{"compound": "γ-N3Nb4", "system": "at 600 K", "method": "r²SCAN", "frequency ω at which the normalized cumulative κ_L reaches 50% [cm⁻¹]": 147, "frequency ω at which the normalized cumulative κ_L reaches 90% [cm⁻¹]": 511}
{"compound": "BaO4Sn3", "space_group": "P-62c, no. 190", "system": "conduction electrons", "method": "r2SCAN with spin–orbit coupling", "600 K Seebeck coefficient when doped to 1e+18 carriers per cubic centimeter [μV/K]": -598, "600 K Seebeck coefficient when doped to 1e+19 carriers per cubic centimeter [μV/K]": -404, "600 K Seebeck coefficient when doped to 1e+20 carriers per cubic centimeter [μV/K]": -236, "600 K Seebeck coefficient when doped to 1e+21 carriers per cubic centimeter [μV/K]": -114}
{"compound": "O6PtTeZn", "space_group": "P42nm, no. 102", "method": "r²SCAN", "largest ω_LO among the polar modes [cm⁻¹]": 774}
{"compound": "BiGeTe3", "space_group": "P-31m, no. 162", "system": "conduction electrons", "method": "HSE06 with spin–orbit coupling", "300 K Seebeck coefficient when doped to 1e+18 carriers per cubic centimeter [μV/K]": -165, "300 K Seebeck coefficient when doped to 1e+19 carriers per cubic centimeter [μV/K]": -74, "300 K Seebeck coefficient when doped to 1e+20 carriers per cubic centimeter [μV/K]": -50}
{"compound": "C2H12ClNNa2O8P2", "space_group": "P21/m", "method": "r2SCAN+rVV10", "one-dimensional rms displacement of Na atoms at 0 K [angstrom]": 0.068, "one-dimensional rms displacement of C atoms at 0 K [angstrom]": 0.064, "one-dimensional rms displacement of P atoms at 0 K [angstrom]": 0.046, "one-dimensional rms displacement of O atoms at 0 K [angstrom]": 0.069, "one-dimensional rms displacement of N atoms at 0 K [angstrom]": 0.063, "one-dimensional rms displacement of H atoms at 0 K [angstrom]": 0.142}
{"compound": "Ca2CoO6Re", "space_group": "P21/c, no. 14", "method": "r2SCAN+U", "rms displacement of Ca along the a axis at 298 K [angstrom]": 0.085, "u_rms(Ca) along b at 298 K [angstrom]": 0.082, "√⟨u_c²⟩ of Ca at 298 K [angstrom]": 0.087, "rms displacement of Co along the a axis at 298 K [angstrom]": 0.073, "u_rms(Co) along b at 298 K [angstrom]": 0.070, "√⟨u_c²⟩ of Co at 298 K [angstrom]": 0.068}
{"compound": "MgAl2Se4", "space_group": "I-4", "method": "r2SCAN+rVV10 and r2SCAN", "single-crystal elastic constant C11 [GPa]": 58.1, "single-crystal elastic constant C12 [GPa]": 26.0, "single-crystal elastic constant C13 [GPa]": 35.1, "single-crystal elastic constant C33 [GPa]": 56.8, "single-crystal elastic constant C44 [GPa]": 33.4, "single-crystal elastic constant C66 [GPa]": 27.1}
{"compound": "O5Ta2", "space_group": "Pmmn, no. 59", "method": "r²SCAN", "specific heat at constant volume at 298 K [J g⁻¹ K⁻¹]": 0.299}
{"compound": "Al2C3V5", "space_group": "R-3m, no. 166", "method": "r²SCAN", "remark": "without LO-TO splitting", "top zone-centre optical mode [cm⁻¹]": 704}
{"compound": "AgHfS4Sc", "space_group": "Imma, no. 74", "system": "conduction electrons", "method": "r2SCAN with spin–orbit coupling", "remark": "The undoped crystal's own electrons and holes change the coefficient by 10 μV/K or more up to 10¹⁸ per cm³ at 900 K, and the second set's often at heavier doping and lower temperature too. Those values hang on the gap, and on giving electrons and holes the same relaxation time. r2SCAN usually makes a gap too narrow. HSE06 gives these bands a gap of 1.55 eV", "maximum S²σ/τ at 300 K [×10¹⁰ W/(m K² s)]": 7.9, "maximum S²σ/τ at 600 K [×10¹⁰ W/(m K² s)]": 26, "maximum S²σ/τ at 900 K [×10¹⁰ W/(m K² s)]": 48}
{"compound": "O2SSeSr2Zn2", "space_group": "P3m1, no. 156", "system": "p-type transport", "method": "HSE06 with spin–orbit coupling", "900 K Seebeck coefficient when doped to 1e+18 carriers per cubic centimeter [μV/K]": 596, "900 K Seebeck coefficient when doped to 1e+19 carriers per cubic centimeter [μV/K]": 399, "900 K Seebeck coefficient when doped to 1e+20 carriers per cubic centimeter [μV/K]": 214, "900 K Seebeck coefficient when doped to 1e+21 carriers per cubic centimeter [μV/K]": 88}
{"compound": "MgO6Ru2", "space_group": "P42/mnm, no. 136", "method": "r²SCAN", "one-dimensional rms displacement of Mg atoms at 298 K [angstrom]": 0.070, "one-dimensional rms displacement of Ru atoms at 298 K [angstrom]": 0.052, "one-dimensional rms displacement of O atoms at 298 K [angstrom]": 0.072}